DFT results

Task: estimate the r2SCAN shifted to the HSE06 gap result for Ba2Cu2PuS5 (space group C2/m).
Answer: c-axis refractive index at 589 nm 2.59, refractive index n at 589 nm for polarisation normal to (100) 2.67 and n (E ∥ b, λ = 589 nm) 2.84

Task: estimate the r2SCAN shifted to the HSE06 gap result for AuNpO8Sc2 (space group #12).
Answer: real part of the refractive index at 589 nm with the electric field 26° off the a axis 2.17, RI at 589 nm (33° from the c axis) 2.44 and n (E ∥ b, λ = 589 nm) 2.48

Q: What does r2SCAN shifted to the HSE06 gap give for Cs2Na3O4Tl (space group #14)?
A: The real part of the refractive index at 589 nm with the electric field 26° off the a axis is 1.94, the n (E ∥ b, λ = 589 nm) is 1.94 and the RI at 589 nm (47° from the c axis) is 1.97.

Q: What does r2SCAN+U+rVV10 shifted to the HSE06 gap give for CrI6Y (space group #5)?
A: The refractive index at 589 nm normal to the ab plane is 2.64, the real part of the refractive index for E ∥ a at 589 nm is 2.78 and the n (E ∥ b, λ = 589 nm) is 2.80.

Task: estimate the r2SCAN+rVV10 shifted to the HSE06 gap result for (NH4)2Cu2P6O18·8H2O (space group #2).
Answer: refractive index for 589 nm light polarised at an angle of 4° to the b-axis 1.51, RI at 589 nm (56° from the c axis) 1.51 and real part of the refractive index at 589 nm with the electric field 30° off the a axis 1.54

Q: What does r2SCAN+rVV10 shifted to the HSE06 gap give for ClSe2ThTl (space group #11)?
A: The refractive index at 589 nm nearly normal to the ab plane is 2.41, the real part of the refractive index at 589 nm with the electric field 3° off the a axis is 2.63 and the n (E ∥ b, λ = 589 nm) is 2.73.

Q: What does r2SCAN+rVV10 shifted to the HSE06 gap give for RbInAs (space group C2/m)?
A: The c-axis refractive index at 589 nm is 3.06, the n (E ∥ b, λ = 589 nm) is 3.62 and the refractive index n at 589 nm for polarisation normal to (100) is 3.73.

Q: What does r2SCAN+rVV10 shifted to the HSE06 gap give for osmium oxytetrafluoride (OsOF4) (space group #14)?
A: The RI at 589 nm (3° from the c axis) is 1.79, the n (E ∥ b, λ = 589 nm) is 1.83 and the refractive index at 589 nm nearly normal to the bc plane is 2.15.

Q: What does r2SCAN+rVV10 shifted to the HSE06 gap give for Ce2Cs3DyS6 (space group #12)?
A: The refractive index at 589 nm normal to the ab plane is 2.02, the real part of the refractive index for E ∥ a at 589 nm is 2.10 and the n (E ∥ b, λ = 589 nm) is 2.10.

Q: What does r2SCAN shifted to the HSE06 gap give for B6Ge2O16Sr3 (space group #2)?
A: The refractive index for 589 nm light polarised at an angle of 11° to the b-axis is 1.68, the RI at 589 nm (30° from the c axis) is 1.70 and the real part of the refractive index at 589 nm with the electric field 19° off the a axis is 1.70.

Task: estimate the r2SCAN+rVV10 shifted to the HSE06 gap result for Ra3S7Th (space group #44).
Answer: real part of the refractive index for E ∥ a at 589 nm 2.34, n (E ∥ b, λ = 589 nm) 2.35 and c-axis refractive index at 589 nm 2.27

Task: estimate the r2SCAN+rVV10 shifted to the HSE06 gap result for C5H9N5S (space group #14).
Answer: n (E ∥ b, λ = 589 nm) 1.80, c-axis refractive index at 589 nm 1.81 and refractive index n at 589 nm for polarisation normal to (100) 2.04

Q: What does r2SCAN+rVV10 shifted to the HSE06 gap give for C2H6O6P2Pu (space group #14)?
A: The real part of the refractive index for E ∥ a at 589 nm is 1.66, the refractive index at 589 nm normal to the ab plane is 1.71 and the n (E ∥ b, λ = 589 nm) is 1.71.

Task: estimate the r2SCAN+U shifted to the HSE06 gap result for GaNi2O6Sb (space group #146).
Answer: index of refraction at 589 nm for light polarized perpendicular to the c-axis 2.08 and c-axis refractive index at 589 nm 2.06

Q: What does r2SCAN shifted to the HSE06 gap give for Cu2O4Y (space group #15)?
A: The RI at 589 nm (60° from the c axis) is 3.18, the real part of the refractive index at 589 nm with the electric field 17° off the a axis is 3.73 and the n (E ∥ b, λ = 589 nm) is 4.07.

Task: estimate the r2SCAN shifted to the HSE06 gap result for S4SnZn2 (space group #111).
Answer: index of refraction at 589 nm for light polarized perpendicular to the c-axis 2.55 and c-axis refractive index at 589 nm 2.52

Task: estimate the r2SCAN+U shifted to the HSE06 gap result for AgCrF6Sr (space group #14).
Answer: RI at 589 nm (26° from the c axis) 1.57, n (E ∥ b, λ = 589 nm) 1.58 and real part of the refractive index at 589 nm with the electric field 29° off the a axis 1.58

Q: What does r2SCAN+U+rVV10 shifted to the HSE06 gap give for CrI6KRb2 (space group #148)?
A: The index of refraction at 589 nm for light polarized perpendicular to the c-axis is 2.27 and the c-axis refractive index at 589 nm is 2.33.

Task: estimate the r2SCAN+rVV10 shifted to the HSE06 gap result for AgAuGa2Te4 (space group I-4).
Answer: index of refraction at 589 nm for light polarized perpendicular to the c-axis 4.24 and c-axis refractive index at 589 nm 4.11

Q: What does r2SCAN+rVV10 shifted to the HSE06 gap give for C18H19BrO2 (space group #4)?
A: The real part of the refractive index at 589 nm with the electric field 5° off the a axis is 1.70, the n (E ∥ b, λ = 589 nm) is 1.78 and the refractive index at 589 nm nearly normal to the ab plane is 1.94.

Q: What does r2SCAN+rVV10 shifted to the HSE06 gap give for C6H6AgNO3S (space group P21/c)?
A: The n (E ∥ b, λ = 589 nm) is 1.70, the RI at 589 nm (11° from the c axis) is 1.82 and the real part of the refractive index at 589 nm with the electric field 22° off the a axis is 2.02.

Task: estimate the r2SCAN+U shifted to the HSE06 gap result for CaCs2O7U2 (space group #139).
Answer: index of refraction at 589 nm for light polarized perpendicular to the c-axis 1.94 and c-axis refractive index at 589 nm 2.02

Q: What does r2SCAN+rVV10 shifted to the HSE06 gap give for PrICl2 (space group P21/m)?
A: The real part of the refractive index at 589 nm with the electric field 3° off the a axis is 2.12, the n (E ∥ b, λ = 589 nm) is 2.20 and the refractive index at 589 nm nearly normal to the ab plane is 2.22.

Q: What does r2SCAN shifted to the HSE06 gap give for Cd2PdNpO6 (space group C2/m)?
A: The real part of the refractive index at 589 nm with the electric field 5° off the a axis is 2.30, the n (E ∥ b, λ = 589 nm) is 2.50 and the refractive index at 589 nm nearly normal to the ab plane is 2.53.

In the lab, H6NO4P (I-42d) shows a refractive index of 1.53 (single crystal, at 500 nm, in the basal plane). In the lab, H6NO4P (biphosphammite, I-42d) shows a refractive index of 1.48 (at 589 nm, along c).
Q: What does r2SCAN+rVV10 shifted to the HSE06 gap give for orthorhombic H6NO4P?
A: The real part of the refractive index for E ∥ a at 589 nm is 1.48, the n (E ∥ b, λ = 589 nm) is 1.48 and the c-axis refractive index at 589 nm is 1.46.

Q: What does r2SCAN shifted to the HSE06 gap give for S3SmTm (space group #62)?
A: The real part of the refractive index for E ∥ a at 589 nm is 2.83, the n (E ∥ b, λ = 589 nm) is 2.85 and the c-axis refractive index at 589 nm is 2.86.

Experimentally, GeS (Pnma) has a refractive index of 3.5 (single crystal, 298 K, zero-frequency limit, electronic part only) and a refractive index of 3.48 (at 589 nm).
Task: estimate the r2SCAN shifted to the HSE06 gap result for germanium(II) sulfide (GeS) (space group #136).
Answer: index of refraction at 589 nm for light polarized perpendicular to the c-axis 4.98 and c-axis refractive index at 589 nm 6.42

Task: estimate the r2SCAN+rVV10 shifted to the HSE06 gap result for C13H13AgN2O2S (space group #2).
Answer: refractive index for 589 nm light polarised at an angle of 44° to the b-axis 1.66, refractive index for 589 nm light polarised at an angle of 54° to the b-axis 1.91 and RI at 589 nm (42° from the c axis) 1.95

Q: What does r2SCAN shifted to the HSE06 gap give for O6Ti2Zr (space group #1)?
A: The n (E ∥ b, λ = 589 nm) is 2.26, the RI at 589 nm (6° from the c axis) is 2.39 and the refractive index at 589 nm nearly normal to the bc plane is 2.42.

Task: estimate the r2SCAN shifted to the HSE06 gap result for BiCd2O6Rb3 (space group #12).
Answer: refractive index at 589 nm normal to the ab plane 2.00, real part of the refractive index for E ∥ a at 589 nm 2.08 and n (E ∥ b, λ = 589 nm) 2.08

Task: estimate the r2SCAN shifted to the HSE06 gap result for InSb4F13 (space group I-4).
Answer: index of refraction at 589 nm for light polarized perpendicular to the c-axis 1.75 and c-axis refractive index at 589 nm 1.78

Q: What does r2SCAN shifted to the HSE06 gap give for Fr3H8Mo (space group #121)?
A: The index of refraction at 589 nm for light polarized perpendicular to the c-axis is 1.91 and the c-axis refractive index at 589 nm is 1.90.